Simulation summary

At the MACE-MPA-0 (machine-learned potential) level, Pt3IrGe2Si2 (Pm) shows a wavenumber of the lowest-lying optical phonon at the Brillouin zone centre (negative if imaginary) of 42.97 cm^-1. At the r2SCAN level, ZrSc3N4 (Pm-3m) shows a wavenumber of the lowest-lying optical phonon at the Brillouin zone centre (negative if imaginary) of 235.4 cm^-1. At the PET-OMat-S+D3(BJ) (machine-learned potential) level, wurtzite gallium arsenide shows a wavenumber of the lowest-lying optical phonon at the Brillouin zone centre (negative if imaginary) of 48.41 cm^-1. According to PET-OMAD-S (machine-learned potential), ordered Sn0.25Si0.75 (R3m) (+1.5% uniaxial strain along [11-20], other dimensions held) has a wavenumber of the lowest-lying optical phonon at the Brillouin zone centre (negative if imaginary) of 65.82 cm^-1. According to PBEsol, RuFe3Si4 (R3) (-1% biaxial strain in the (0001) plane) has a wavenumber of the lowest-lying optical phonon at the Brillouin zone centre (negative if imaginary) of 192.9 cm^-1. According to SevenNet-0 (machine-learned potential), a 2D slab of ReNbS4 (+4.8% biaxial strain in its plane) has a wavenumber of the lowest-lying optical phonon at the Brillouin zone centre (negative if imaginary) of 69.23 cm^-1. According to PET-MAD-S 1.6 (machine-learned potential), InBP2 (P3m1) has a wavenumber of the lowest-lying optical phonon at the Brillouin zone centre (negative if imaginary) of 96.83 cm^-1. At the SevenNet-0 (machine-learned potential) level, YPrO2F2 (R3m) shows a wavenumber of the lowest-lying optical phonon at the Brillouin zone centre (negative if imaginary) of 109.6 cm^-1. At the PBEsol level, MgNaCsSe2 (P-4m2) shows a wavenumber of the lowest-lying optical phonon at the Brillouin zone centre (negative if imaginary) of -48.75 cm^-1, an ε∞ (isotropic average) of 4.783 and a long-wavelength refractive index n∞ averaged over polarisation directions of 2.187. At the r2SCAN level, AlBN2 (R3m) (-2% biaxial strain in the (0001) plane) shows a wavenumber of the lowest-lying optical phonon at the Brillouin zone centre (negative if imaginary) of 316.8 cm^-1. According to LDA, In2NAs (R3m) has a wavenumber of the lowest-lying optical phonon at the Brillouin zone centre (negative if imaginary) of 48.74 cm^-1. At the MACE-MPA-0 (machine-learned potential) level, BaMn2SbBi (P3m1) shows a wavenumber of the lowest-lying optical phonon at the Brillouin zone centre (negative if imaginary) of 45.53 cm^-1. According to MACE-MPA-0 (machine-learned potential), Co9MoTa2 (R3m) has a wavenumber of the lowest-lying optical phonon at the Brillouin zone centre (negative if imaginary) of 85.10 cm^-1. According to GFN1-xTB (tight binding), rock-salt InN (Fm-3m) (+1.6% biaxial strain in the (001) plane) has a wavenumber of the lowest-lying optical phonon at the Brillouin zone centre (negative if imaginary) of 223.2 cm^-1. At the PBE level, Pb2Zn2TeSe3 (Fmm2) shows a wavenumber of the lowest-lying optical phonon at the Brillouin zone centre (negative if imaginary) of 35.90 cm^-1. According to MACE-MPA-0+D3(BJ) (machine-learned potential), AlScZnO4 (R3m) has a wavenumber of the lowest-lying optical phonon at the Brillouin zone centre (negative if imaginary) of 91.74 cm^-1. At the GFN1-xTB (tight binding) level, a 2D slab of WNbS4 (+1.5% biaxial strain in its plane) shows a wavenumber of the lowest-lying optical phonon at the Brillouin zone centre (negative if imaginary) of 103.2 cm^-1. At the PET-OMat-S (machine-learned potential) level, Ga2PdLi (Fm-3m) (at 5 GPa) shows a wavenumber of the lowest-lying optical phonon at the Brillouin zone centre (negative if imaginary) of 157.4 cm^-1. At the PBEsol level, Hf2P2S (P-3m1) shows a wavenumber of the lowest-lying optical phonon at the Brillouin zone centre (negative if imaginary) of -35.96 cm^-1. According to PBE, AlBNP (P3m1) has a wavenumber of the lowest-lying optical phonon at the Brillouin zone centre (negative if imaginary) of 184.4 cm^-1. At the r2SCAN level, ordered In0.5Ga0.5P (P3m1) (-1.2% biaxial strain in the (0001) plane) shows a wavenumber of the lowest-lying optical phonon at the Brillouin zone centre (negative if imaginary) of 63.63 cm^-1. According to SevenNet-l3i5 (machine-learned potential), AlInCu2O4 (P-3m1) has a wavenumber of the lowest-lying optical phonon at the Brillouin zone centre (negative if imaginary) of 54.41 cm^-1. At the r2SCAN level, titanium nitride (+1.5% uniaxial strain along [001]) shows a wavenumber of the lowest-lying optical phonon at the Brillouin zone centre (negative if imaginary) of 476.5 cm^-1. At the PET-OMat-S (machine-learned potential) level, ZnPb2SeTe2 (I4mm) shows a wavenumber of the lowest-lying optical phonon at the Brillouin zone centre (negative if imaginary) of -94.05 cm^-1.